Calculated properties

- B_Si defect coordinated to 3 Ti and 3 Si at site 4 in plane 2 of Si/a-Ti0.50Si0.50 junction sample 16: PET-MAD (a learned potential, unrelaxed) E_seg (bulk → site) 0.187 eV
- sample 4 of Si0.5Ge0.5 contacted by amorphous Ti0.33(Si,Ge)0.67 with the Si atom at site 1 of plane 5 (adjacent to 1 Ge and 3 Si) replaced by Se: r²SCAN (VASP, relaxed) E_seg (bulk → site) -0.0558 eV, electron barrier height shift -0.448 eV, volume change on adding the dopant 8.41 Å^3
- Sb for Si in plane 2 (site 3, with 2 Ge and 2 Si as neighbours) at a contact of amorphous Ti0.50(Si,Ge)0.50 on Si0.5Ge0.5, wide sample 6: r²SCAN (VASP, relaxed) E_seg (bulk → site) -0.841 eV, electron barrier height shift -0.192 eV, volume change on adding the dopant 10.0 Å^3
- Ga for Si in plane 3 (site 2, with 4 Si as neighbours) at a contact of amorphous Ti0.50Si0.50 on Si, sample 1: PET-MAD (a learned potential, unrelaxed) E_seg (bulk → site) -0.00981 eV
- In_Ge at the a-Ti0.50(Si,Ge)0.50/Si0.5Ge0.5 contact (plane 2, site 3, 2 Ge + 2 Si neighbours, sample 5): r²SCAN (our DFT code, unrelaxed, spin orbit: False) E_seg (bulk → site) -0.654 eV, electron barrier height shift 0.495 eV
- Ga_Si in the film at the a-Ti0.50(Si,Ge)0.50/Si0.5Ge0.5 interface (sample 4, site 11, neighbors: 6 Ti, 1 Ge, 2 Si): r²SCAN (VASP, relaxed) E_seg (bulk → site) -0.0698 eV, electron barrier height shift 0.0249 eV, volume change on adding the dopant 4.35 Å^3
- Sb_Si at the a-Ti0.50Si0.50/Si contact (plane 4, site 6, 4 Si neighbours, wide sample 6): r²SCAN (VASP, relaxed) E_seg (bulk → site) -0.464 eV, electron barrier height shift -0.392 eV, volume change on adding the dopant 6.72 Å^3
- sulfur impurity occupying germanium site 4 in plane 2, surrounded by 3 Ge and 1 Si, at an amorphous Ti0.50(Si,Ge)0.50 contact on Si0.5Ge0.5 (wide sample 3): PET-MAD (a learned potential, unrelaxed) E_seg (bulk → site) -1.00 eV
- a-Ti0.50Si0.50/Si contact sample #19 with Si-site Se in the film (site #10, neighbors 6 × Ti, 2 × Si): PET-MAD (a learned potential, unrelaxed) E_seg (bulk → site) -0.528 eV
- sample 1 of Si0.5Ge0.5 contacted by amorphous Ti0.62(Si,Ge)0.38 with the Si atom at site 1 of plane 3 (adjacent to 2 Ge and 2 Si) replaced by P: PET-MAD (a learned potential, unrelaxed) E_seg (bulk → site) -0.105 eV
- sample 1 of Si0.5Ge0.5 contacted by amorphous Ti0.62(Si,Ge)0.38 with the Si atom at site 2 of plane 4 (adjacent to 2 Ge and 2 Si) replaced by As: r²SCAN (VASP, relaxed, k points: 4) E_seg (bulk → site) -0.606 eV, electron barrier height shift -0.652 eV, volume change on adding the dopant 0.872 Å^3
- In substituting for Si in plane 1 (site 1, 4 Si neighbors) at the a-Ti0.50Si0.50/Si interface, sample 8: r²SCAN (VASP, relaxed, spin orbit: False) E_seg (bulk → site) -0.927 eV, electron barrier height shift 0.0611 eV, volume change on adding the dopant 5.52 Å^3